Calculated properties

rev-vdW-DF2 gives scission of surface-bound CH₃C(C)C(C)CH into surface-bound CH₃CC and CHCC on Ru(101̄1) (remark: not checked against measurements) a reaction energy (each species adsorbed separately) of -0.35 eV.